Simulation summary

Compound & Space group & Case & Theory & Remark & Result \\
\hline
cubic rhodium monosilicide & P213, no. 198 & freestanding nanowire (growth direction [110], diameter 0.86 nm), 30 atoms/cell, cell formula Rh15Si15 & DFT (r2SCAN) & magnetic here, unlike the bulk, perhaps spuriously; functionals differ widely on its moments; another spin state competes & largest atomic magnetic moment 0.16 μB; lowest atomic magnetic moment (negative if opposed to the largest) 0.00 μB; net sum of the atomic magnetic moments (per 30-atom cell) 0.41 μB \\
cubic columbium & Im-3m, no. 229 & freestanding nanowire (growth direction [100], diameter 0.65 nm), 6 atoms in one repeat length & PBEsol on rescaled r2SCAN geometries & functionals differ widely on its moments; its moments gain little, and may vanish with more k-points & largest atomic magnetic moment 0.00 μB \\
orthorhombic titanium disilicide & Fddd, no. 70 & freestanding nanowire (growth direction [010], diameter 0.44 nm), crystal axes a, b, c in increasing length, each repeating unit containing 9 atoms as Ti3Si6 & RPBE on rescaled r2SCAN geometries & partly reconstructed from the ideal cut & largest atomic magnetic moment 0.43 μB; lowest atomic magnetic moment (negative if opposed to the largest) -0.43 μB; net sum of the atomic magnetic moments (per 9-atom cell) 0.00 μB \\
Mo & Im-3m & free-standing 0.47 nm diameter [111] nanowire, 3 atoms per repeat & DFT (r2SCAN) & the relaxation wasn't fully converged; magnetic here, unlike the bulk, perhaps spuriously; its moments are unsure; functionals differ widely on its moments; another spin state competes & largest atomic magnetic moment 0.57 μB; lowest atomic magnetic moment (negative if opposed to the largest) 0.14 μB; net sum of the atomic magnetic moments (per 3-atom cell) 0.87 μB \\
cubic cobalt metal & Fm-3m, no. 225 & freestanding nanowire (growth direction [100], diameter 0.73 nm), 14 atoms in one repeat length & RPBE on rescaled PBEsol geometries & - & largest atomic magnetic moment 1.98 μB; lowest atomic magnetic moment (negative if opposed to the largest) 1.68 μB; net sum of the atomic magnetic moments (per 14-atom cell) 25.41 μB \\
cubic platinum & Fm-3m, no. 225 & freestanding nanowire (growth direction [100], diameter 0.86 nm), 15 atoms in one repeat length & DFT (PBEsol) & another spin state competes & largest atomic magnetic moment 0.18 μB; lowest atomic magnetic moment (negative if opposed to the largest) 0.02 μB; net sum of the atomic magnetic moments (per 15-atom cell) 1.23 μB \\
cubic cobalt disilicide & Fm-3m, no. 225 & freestanding nanowire (growth direction [100], diameter 0.42 nm), 6 atoms/cell, cell formula Co2Si4 & DFT (r2SCAN) & magnetic here, unlike the bulk, perhaps spuriously & largest atomic magnetic moment 0.95 μB; lowest atomic magnetic moment (negative if opposed to the largest) 0.00 μB; net sum of the atomic magnetic moments (per 6-atom cell) 1.90 μB \\
tetragonal tantalum monophosphide & I41md, no. 109 & freestanding 2.28 nm thick membrane with (001) surface orientation, made, 16-atomic-layer slab, asymmetrically terminated, topmost layer Ta & DFT (r2SCAN) & magnetic here, unlike the bulk, perhaps spuriously; functionals differ widely on its moments & largest atomic magnetic moment 0.64 μB; lowest atomic magnetic moment (negative if opposed to the largest) -0.03 μB; net sum of the atomic magnetic moments (per 16-atom cell) 0.65 μB \\
CoSi & P213 & free-standing 0.44 nm thick (100) film, 8 atomic layers, both faces Co/Si-terminated and cut 1.32 Å above the next Co/Si layer & RPBE on rescaled r2SCAN geometries & functionals differ widely on its moments & largest atomic magnetic moment 1.03 μB; lowest atomic magnetic moment (negative if opposed to the largest) -0.01 μB; net sum of the atomic magnetic moments (per 8-atom cell) 2.80 μB \\
cubic ruthenium monoaluminide & Pm-3m, no. 221 & freestanding nanowire (growth direction [100], diameter 1.47 nm), 38 atoms/cell, cell formula Al19Ru19 & DFT (r2SCAN) & magnetic here, unlike the bulk, perhaps spuriously; functionals differ widely on its moments & largest atomic magnetic moment 1.24 μB; lowest atomic magnetic moment (negative if opposed to the largest) -0.25 μB; net sum of the atomic magnetic moments (per 38-atom cell) 5.56 μB \\
cubic titanium(III) nitride & Fm-3m, no. 225 & freestanding nanowire (growth direction [110], diameter 0.75 nm), 14 atoms/cell, cell formula Ti7N7 & PBEsol on rescaled r2SCAN geometries & - & largest atomic magnetic moment 0.55 μB; lowest atomic magnetic moment (negative if opposed to the largest) -0.02 μB; net sum of the atomic magnetic moments (per 14-atom cell) 1.35 μB \\
hexagonal osmium & P63/mmc, no. 194 & freestanding nanowire (growth direction [10-10], diameter 0.48 nm), 6 atoms in one repeat length & PBEsol on rescaled r2SCAN geometries & - & largest atomic magnetic moment 0.81 μB; lowest atomic magnetic moment (negative if opposed to the largest) 0.08 μB; net sum of the atomic magnetic moments (per 6-atom cell) 3.40 μB \\
CuAl2 & I4/mcm & free-standing 0.62 nm diameter [110] nanowire, 18 atoms per repeat, as Al12Cu6 & DFT (r2SCAN) & magnetic here, unlike the bulk, perhaps spuriously; another spin state competes & largest atomic magnetic moment 0.02 μB; lowest atomic magnetic moment (negative if opposed to the largest) 0.00 μB; net sum of the atomic magnetic moments (per 18-atom cell) 0.18 μB \\
tetragonal moly disilicide & I4/mmm, no. 139 & freestanding nanowire (growth direction [110], diameter 1.26 nm), 42 atoms/cell, cell formula Mo14Si28 & PBEsol on rescaled r2SCAN geometries & functionals differ widely on its moments; its moments gain little, and may vanish with more k-points & largest atomic magnetic moment 0.35 μB; lowest atomic magnetic moment (negative if opposed to the largest) -0.01 μB; net sum of the atomic magnetic moments (per 42-atom cell) 0.82 μB \\
SiC & P63mc & cleavage on the (10-10) plane, 4H polytype, cut between atomic planes 0.89 Å apart, with Si and C outermost on both sides & DFT (r2SCAN) & - & largest atomic magnetic moment (at a rigid opening of 1.4 Å) 0.19 μB; largest atomic magnetic moment (at a rigid opening of 1.9 Å) 0.32 μB; largest atomic magnetic moment (at a rigid opening of 2.6 Å) 0.43 μB; largest atomic magnetic moment (at a rigid opening of 3.6 Å) 0.44 μB; largest atomic magnetic moment (rigidly separated, far apart) 0.44 μB \\